With r²SCAN ΔSCF on r²SCAN+rVV10 geometries, we obtain for a C atom (in C2H6In; bonded to 3 H and In; one of 2 alike) of the adsorbed product of the step O-H* + InMe3 → O-InMe2* + CH4 on hydroxylated m-HfO₂(1̄11) slab with 2.3 singly coordinated and 2.3 bridge-bonded OH groups per nm² of surface (adsorbate coverage of 0.76 per nm²) (remark: not checked against measurements; the product may have lower forms) a C 1s core-level shift relative to C bonded to 3 H and In in gas-phase InMe3 of -0.50 eV, an initial-state C 1s binding energy shift vs. C bonded to 3 H and In in gas-phase InMe3 of 0.46 eV and a final-state effect in the C 1s core-level binding energy shift with respect to C coordinated to 3 H and In in gas-phase TMIn of -0.96 eV.

With DD-RSH-CAM, we obtain for a hafnium-on-cadmium substitution in zincblende CdTe a 0–0 transition energy for hole capture starting from charge state +1 of 1.33 eV, a reorganization energy for hole capture by the q = +1 defect of 0.28 eV, a mean phonon energy ħω for hole capture at q = +1 of 18 meV, a S (Huang–Rhys, lower bound) for h⁺ capture at q = +1 of 15.8, a classical barrier for nonradiative hole capture in charge state +1 of 1.00 eV and a PL band maximum ħω_max for radiative capture of a VBM hole in charge state +1 of 1.05 eV.

With HSE06 (partly with r²SCAN force constants) + T-matrix and Boltzmann transport, we obtain for interstitial Ti in BN [F-43m] (neutral, 1e20 defects/cm³, 300 K, relaxation-time approximation) (remark: the same calculation in r2SCAN missed its lab check; from a small supercell, whose images affect the defect strongly) an upper cutoff frequency for 50% of the cumulative phonon thermal conductivity of 4.8 THz and a phonon mean free path ℓ at which the normalised accumulated κ is 50% of 650 nm.

Calculations on RuCp2 adsorbed on Si(111), with one F on each top Si atom (molecular adsorption, coverage 0.87 nm⁻²) with r²SCAN+rVV10 (remark: the gap nearly closes, so it's sensitive to the cell and method; an idealized termination) yield an adsorbate charge state from Bader charge analysis (net charge, electron gain negative) of 0.15 e and a vacuum level shift ΔE_vac due to adsorption of -0.66 eV.

With hybrid DFT (HSE06), we obtain for an O vacancy near the interface of a nitrided SiO₂ film on Si(110) (3.4 Å from interface 1 in a-SiO₂, coordinated by 2 Si) (remark: one site in one model; a metastable level; this method missed its lab check) a mass-weighted distortion ΔQ (+2/+1) of 3.8 amu^½ Å.

With DD-PBE0 on HSE06 geometries, we obtain for a rhodium-on-zirconium substitution in monoclinic O₂Zr [P2₁/c] (charge +2, spin 3/2, about C1 symmetry, nucleus: O with 3 Zr at 2.06 to 2.14 Å, 5.25 Å from the atom with the most spin) (remark: a lower, rearranged state exists) a ¹⁷O Fermi contact term of -2.51 MHz, a ¹⁷O dipolar hyperfine coupling T (A∥ = a_iso + 2T) of -3.49 MHz and a net unpaired spin inside the atomic Voronoi polyhedron of 0.062 electrons.

With rev-vdW-DF2, we obtain for the band of the symmetric N-H stretch of NH2 bonded to two Ru (2 modes per cell) at the reacting site after the step N2H4 → NH2* + NH2* (N2H4 dissociates at its N-N bond) on pristine Ru(0001) (computational cell 1.0 nm² in area) (remark: not checked against measurements; the product may have lower forms) an IIR per cell (E ⊥ surface) of 0.6 km/mol.

Calculations on a Zn atom (with a share of the trapped electrons; neighbours O at 2.00, 2.07, 2.14 and 2.25 Å; nearest metal In at 2.65 Å; 2.74 Å from the defect) at interstitial H (charge -1; as a hydroxyl; nearest metals Ga at 2.4 Å, Ga at 2.6 Å, Ga at 2.6 Å, Zn at 2.7 Å and Zn at 2.8 Å) in non-crystalline In–Ga–Zn oxide with [In]:[Ga]:[Zn] = 1:1:4 with DFT (r2SCAN) (remark: such values missed their lab check; a learned potential made the glass; it may ionize in a larger cell; metals trap two of the electrons, and in HSE06 such forms are almost never as stable as charge +1; includes a lasting rearrangement of the glass) yield a QCC C_Q for Zn-67 of -11.4 MHz and a η (EFG) of 0.67.

Calculations on Rh(acac)3 on Rh(111) with 15.9 preadsorbed Zn atoms per nm² (1.57 nm² cell, acac: acetylacetonate) with RPBE//rev-vdW-DF2 (remark: the same calculation in rev-vdW-DF2 missed its lab check on clean surfaces) yield an energy of adsorption (negative = exothermic) of 0.29 eV.

Calculations on dissolved Bi in HfN [Fm-3m] (rich limits set by the pure elements or spontaneous vacancies, ignoring other compounds) with RPBE on r²SCAN geometries (remark: the same calculation in r2SCAN missed its lab check) yield an equilibrium activation energy Q for diffusion via Hf vacancies in the Hf-rich limit, measured from its lowest-energy site of 4.62 eV, an equilibrium activation energy for diffusion by the N vacancy mechanism, relative to its most stable site (Hf-rich limit) of 4.27 eV, an equilibrium activation energy for diffusion by the Hf vacancy mechanism, relative to its most stable site (N-rich limit) of 3.86 eV and an equilibrium activation energy Q for diffusion via N vacancies in the N-rich limit, measured from its lowest-energy site of 6.57 eV.

Calculations on Ga dissolved in orthorhombic CMo₂ [Pbcn] (chemical-potential range limited by precipitation of the pure elements or by vacancies forming spontaneously, without other compounds as competing phases) with PBEsol on r²SCAN geometries (remark: not checked against measurements) yield an activation energy for interstitial diffusion at equilibrium under Mo-rich conditions, referenced to the most stable site of 4.07 eV and an activation energy for interstitial diffusion at equilibrium under C-rich conditions, referenced to the most stable site of 4.38 eV.

With DFT (r2SCAN), we obtain for an iron-on-hafnium substitution in tetragonal HfO₄Si [I4₁/amd] (net spin moment: 5 μB for charge -1, 4 μB for charge -2) (remark: such values missed their lab check) an emission FWHM at 0 K for electron capture in charge state -1 of 0.54 eV and an emission FWHM at 0 K for hole capture in charge state -2 of 0.54 eV.

Calculations on AlFI₂ adspecies on the Al termination of NiAl(100) with RPBE//rev-vdW-DF2 (remark: the same calculation in rev-vdW-DF2 missed its lab check on binding energies) yield a Gibbs free energy change on adsorption (harmonic) at 200 °C and 10 Pa of -0.71 eV, a Gibbs free energy change on adsorption (harmonic) at 300 °C and 10 Pa of -0.45 eV and a Gibbs free energy change on adsorption (harmonic) at 400 °C and 10 Pa of -0.19 eV.

With r²SCAN+rVV10, we obtain for a shorted capacitor of polar (Pca21) Hf0.5Zr0.5O2 (111) between Ru(0001) electrodes (6 cation planes thick, ordered alloy, hcp Ru strained to fit the film, abrupt single-domain model, polarization counted from cubic fluorite, with Mg in place of all the outermost cations and 1 O removed for each outermost cation at its top interface, polarized toward the top interface) (remark: not checked against measurements) a zero-field Pz of the mid-film structure (cubic fluorite reference) of 34.4 μC/cm2, an electric displacement D at the film center of 36.1 μC/cm2, an out-of-plane strain at the film centre with respect to bulk constrained to the same in-plane lattice of 0.6 % and a mean out-of-plane polar cation–anion off-centring in the bulk material of 0.17 Å.

Calculations on one impact of a neutral 25 eV He atom on pristine W(100) (normal incidence, impact line 1.45 Å from one top W atom and 1.70 Å from another top W atom, slab at 0 K, at peak force on the projectile) with DFT (r2SCAN) (remark: not checked against measurements; one trajectory, not a mean) yield a potential energy relative to the slab at rest and the projectile at infinity of 19.35 eV.

With hybrid DFT (HSE06), we obtain for free-standing 2H-MoTe₂ monolayer with an adsorbed Li atom (remark: the defect holds the carrier little better than the perfect sheet does; a charge is only barely stable; such values missed their lab check) a (0/−1) thermodynamic transition level below the conduction band edge of 0.03 eV.

Calculations on Si-O bond breaking by F⁻(aq) in SiO₂ modeled as a Si(OH)₂F-OSiH₃ cluster (6 additional explicit water molecules, 1 M etchant, associative mechanism) with ωB97M-V/SMD//B3LYP-D4 (remark: this method missed its lab check) yield an electronic energy of the reactant complex relative to the isolated reactants of -67.7 kJ/mol, an electronic energy of TS1 (Si–F bond formation) relative to the isolated reactants of -48.4 kJ/mol, a ΔEel(separated reactants → intermediate adduct) of -75.0 kJ/mol, an Eel(TS2, Si–O cleavage) − Eel(separated reactants) of -14.4 kJ/mol and a ΔE_elec of the product complex vs. separated reactants of -47.7 kJ/mol.

With hybrid DFT (HSE06), we obtain for a scandium-on-silicon substitution in 4H-CSi (4H polytype, charge 0, spin 1/2, on the quasi-cubic site of Si, about Cs symmetry, nucleus: Si with 4 C at 1.86 to 1.89 Å, 4.5 Å from the atom with the most spin, mean of 2 alike) (remark: rough, as it's sensitive to the k-mesh; the isotropic part lacks core polarization) an isotropic ²⁹Si hyperfine parameter A_iso of 0.86 MHz and a b(²⁹Si) (A∥ = a + 2b) of -2.50 MHz.

Calculations on a rhenium-on-carbon substitution in orthorhombic CN₄Si₂ [Aea2] with r²SCAN with HSE06 band edges (remark: the carriers may be the host's own; a charge may not be stable) yield a maximum stable charge state, q_max of 3 e and a lower limit of the stable charge states of -3 e.

Calculations on a wurtzite Al₀.₇₅Y₀.₂₅N(0001) thin-film capacitor with its top and bottom Ni(111) electrodes shorted together (8-cation-layer monodomain film, zigzag-chain ordering of the minority cation, abrupt interfaces, face-centered cubic nickel strained to match) with PBEsol with a finer k-mesh on r²SCAN+rVV10 geometries (remark: the same calculation in r2SCAN+rVV10 missed its lab check; includes any change in the interface's bonding) yield a switching-induced shift of the electron injection barrier (P away from minus toward the electrode) of -0.38 eV.

Calculations on one I atom captured by the Al monovacancy in tetragonal AlN₂Ti [I4₁/amd] (I next to 6 N and 1 Ti, one Ti atom moved from its own site to a site of Al, including the vacancy's formation, I taken from I2 gas, removed Al referred to the pure element) with RPBE on rescaled r²SCAN geometries (remark: not checked against measurements) yield a dissolution energy neglecting zero-point vibrations of 10.63 eV and a solution energy including r2SCAN zero-point energy of 10.66 eV.

Calculations on an N atom (bonded to 3 H, and to Ti of the surface) of intact adsorbed NH3 on surface-hydroxylated anatase TiO₂(001) (4.7 OH_t/nm²) (adsorbate coverage of 0.78 per nm²) with HSE06 ΔSCF on r²SCAN+rVV10 geometries (remark: the real surface's full reconstruction is left out; at best metastable, as a reacted form is lower) yield a N 1s binding energy (referenced to the vacuum level of the adsorbate-free surface, calibrated to one measured line) of 405.99 eV.

With r²SCAN+rVV10//rev-vdW-DF2, we obtain for the reaction Rh(CH2CHCH2)(CO)2* + H* → Rh(CO)2* + CH3CHCH2* on Si-terminated MnP-type RhSi(011) (axes b < a < c) precovered with 12.6 H per nm² (slab area 1.58 × 10⁻¹⁴ cm² per cell) (remark: the same calculation in rev-vdW-DF2 missed its lab check on clean surfaces' barriers; the layer rearranges into a higher form than its reference, and a lower one may exist; the barrier may be too low, as DFT didn't follow the whole path; DFT didn't follow the whole path) an energy barrier measured from the isolated adsorbed reactants of 1.15 eV.

Calculations on initially bare Si₀.₅Ge₀.₅(100)-p(2×2) with buckled dimers after adsorption of 13.1 H per nm² (periodic surface cell, 1.23 nm² in area) with RPBE//r²SCAN+rVV10 (remark: a rebuilt layer, which a real surface needn't reach; one random arrangement of the alloy; r2SCAN+rVV10 missed its lab check on level shifts) yield a change in vacuum level on surface modification, aligned to the potential in the slab interior of -0.18 eV.

Calculations on the aqueous [MoO(C₆H₄O₂)(C₆H₅O₂)₂] complex (distorted octahedral, singlet, ligand bound by 4 phenolic O and 1 phenolic OH, protonated at coordinated phenolic O and phenolic O; ligand, in any protonation state: catecholate) with ωB97M-V/SMD//B3LYP-D4 with no outer waters yield a highest occupied molecular orbital (HOMO) energy of -8.245 eV, an ε_LUMO (orbital may be diffuse) of -1.537 eV, an implicit-solvent free energy of solvation of -69.4 kJ/mol and a total dipole μ_tot of 10.29 D.

With LAK with a full core hole on r²SCAN geometries, we obtain for an O atom (neighbours Ga at 1.79 Å (which has 4 O), Ga at 1.96 Å (5 O), Zn at 1.97 Å (4 O)) in gallium zinc oxide (amorphous, 5 Ga per 1 Zn) (quenched structure 8, no defects, broadening of 1 eV, energy axis shifted so the ZnO peak matches experiment) (remark: such values missed their lab check; a learned potential made the glass) an onset energy of the oxygen K-edge NEXAFS spectrum at the 0.25 Mb level of 532.44 eV, an O K-edge XAS centroid (528–548 eV) of 538.49 eV, an energy position of peak 1 of 2 in the O K-edge X-ray absorption near-edge structure of 534.1 eV and an absorption peak position E_peak at the O K edge (peak 2 of 2) of 538.7 eV.

Calculations on a surface Zn atom (bonded to 4 O; 1.2 Å below the adsorbate-free surface's top heavy atom; one of 3 alike) beside reacted SiHCl3 (split into Cl2HSi (on O) and Cl (on Zn)) on hydroxylated wurtzite ZnO(0001) with a bridging OH density of 5.6 × 10¹⁴ cm⁻² (adsorbate coverage of 0.92 per nm²) with PBEsol ΔSCF on r²SCAN+rVV10 geometries (remark: its lab check passed, but had no case like this; the slab has an unscreened polarization field; the slab's own field lowers the top's lines by roughly 0.2 eV against the substrate's; other products may be lower) yield a Zn 2p3/2 chemical shift referenced to the substrate's own Zn 2p3/2 line of 0.45 eV.

With DFT (r2SCAN), we obtain for Mn on Ti's site in TiSi2 [Cmcm] (rich limits set by the pure elements or spontaneous vacancies, ignoring other compounds) (remark: not checked against measurements) a heat of solution of bulk manganese at the Ti-rich limit of 1.84 eV and a heat of solution of bulk manganese at the Si-rich limit of 0.43 eV.

With DD-PBE0 on HSE06 geometries, we obtain for an iridium interstitial in low quartz (O₂Si) (charge +2, spin 1/2, about C1 symmetry, nucleus: Ir with 5 O at 2.01 to 2.47 Å, part of the defect and with the most spin) (remark: transition-metal guests' couplings missed their lab check; much of the isotropic part may be the PAW potential's error; the PAW potential made test molecules' isotropic parts too large; the orbital term is left out, and may be large; the isotropic part lacks core polarization) an isotropic ¹⁹³Ir hyperfine coupling a of 160 MHz.

Calculations on NiSi deposited by thermal ALD on Ni/Si-terminated NiSi(111), Ni(iPr-amd)2 then SiH₃N(CH₃)₂ (doses: 10 Pa for 2 s then 100 Pa for 10 s, with 5 s purges, iPr-amd: N,N'-diisopropylacetamidinate) with a mean-field microkinetic model on rev-vdW-DF2 (worse than guessing on published processes) (remark: this model missed its lab check; growth from the precursor alone may be false; the precursor already loosens a ligand as it lands; the model has no sink for the precursor's carbon, so any that stays limits growth; no growth of NiSi, with solid Si3N4 favoured; that may be false, as this functional puts deposition too far uphill) yield a net growth per cycle (GPC) of Si at 100 °C of 0.0098 atoms/nm².

With RPBE + transition-state theory with a kT/h prefactor, we obtain for an ordinary Si–N bond near the interface between the Si₃N₄ film and the polar surfaces of Al₀.₂₅Ga₀.₇₅N (1.1 Å into the amorphous Si3N4 from interface 2, the N face, (000-1), of Al0.25Ga0.75N against Si3N4, total charge 0, reaction: Si-N + H2O → Si-OH + H-N) (remark: one path at one site in one model; the bonds that change differ from those named; an end point may not be fully relaxed; may include a change elsewhere in the stack; more than one step, with one saddle converged; not checked against measurements) a log10 of the ZPE-corrected forward rate constant in s⁻¹ at 125 °C of -12.2 and a log10 of the ZPE-corrected forward rate constant in s⁻¹ at 400 °C of -1.7.

With DFT (r2SCAN), we obtain for Sc on Si's site in Ni3Si [Pm-3m] (remark: not checked against measurements) a solution energy of Sc relative to bulk Sc and bulk Si of 0.67 eV.